DFT results

When Co3NiMn4 (Im-3m, cubic) is calculated with PBEsol, the density of electronic states g(E) within roughly 0.4 eV on either side of the Fermi level is 0.882 states/eV per atom, the spin polarisation near the Fermi level is 47.69 % and the maximum site-projected spin moment is 2.975 μB.
We ran BEEF-vdW on a neutral Ga vacancy (5-fold site) in SrNiGa3 (I4mm, tetragonal) (25-atom cell) and found that its density of electronic states g(E) within roughly 0.4 eV on either side of the Fermi level is 0.530 states/eV per atom.
When Pd3AgSe6 (R3, rhombohedral) is calculated with r2SCAN+D3(BJ)-ATM (remark: doubtful), the density of electronic states g(E) within roughly 0.4 eV on either side of the Fermi level is 0.429 states/eV per atom.
We ran HSE06+D3(BJ) on Pt3S3Te2Se (Cm, monoclinic) and found that its density of electronic states g(E) within roughly 0.4 eV on either side of the Fermi level is 0.142 states/eV per atom and its ΔH_mix relative to PtSSe (Cm) and PtSTe (Cm) is -14.67 meV/atom.